At the r²SCAN+rVV10 level, In2SiTe (space group I-42d) (remark: without LO-TO splitting) shows a top optical phonon of 361 cm⁻¹.
According to r2SCAN, LaTa3O9 (space group Pnma) (remark: without LO-TO splitting) has a top optical phonon of 906 cm⁻¹.